Calculated properties

Ga4PAs3 [Pm] was studied in PET-OMAD-S (machine-learned potential), where its ΔHf equals -0.33 eV per atom.
Within MACE-MPA-0 (machine-learned potential), YScInN₃ (yttrium scandium indium nitride) [P3m1] is found to have a ΔHf of -1.10 eV per atom.
Within SevenNet-l3i5 (machine-learned potential), FeCo₂Si₆ (iron cobalt silicide) [P3̄m1] is found to have a ΔHf of -0.48 eV per atom.
Within r2SCAN+D3(BJ), CuZn₃O₄ (copper zinc oxide) [Cm] (remark: doubtful: it includes the strain energy of another functional's geometry) is found to have a ΔHf of -1.34 eV per atom.
Within PET-OMat-S (machine-learned potential), PbZnSSe [P3m1] is found to have a ΔHf of -0.52 eV per atom.
Ti₃Ge₂Si [P6₃/mmc] was studied in AM05 (remark: doubtful: it includes the strain energy of another functional's geometry), where its ΔHf equals -0.48 eV per atom.
Within r²SCAN, Ba₂ZrNbO₆ (barium zirconium niobium oxide) [P4/mmm] is found to have a ΔHf of -3.34 eV per atom.
Si₅C₄Ge [P3m1] was studied in MACE-MPA-0 (machine-learned potential), where its ΔHf equals -0.05 eV per atom.